Calculated properties

r²SCAN gives HfTa4B6 [Cmmm] a mean imaginary relative permittivity ε″ due to interband transitions in the 800–2500 nm range of 39.7, a mean absorption cross section per unit volume of a small sphere in water at wavelengths from 700 to 1350 nm of 4.8 μm² per μm³ and a mean absorption cross section per unit volume of a small sphere in water at wavelengths from 400 to 700 nm of 14.4 μm² per μm³.

r²SCAN gives ZrNbC2 [I41/amd] a mean imaginary relative permittivity ε″ due to interband transitions in the 800–2500 nm range of 20.2, a mean absorption cross section per unit volume of a small sphere in water at wavelengths from 700 to 1350 nm of 12.2 μm² per μm³ and a mean absorption cross section per unit volume of a small sphere in water at wavelengths from 400 to 700 nm of 11.3 μm² per μm³.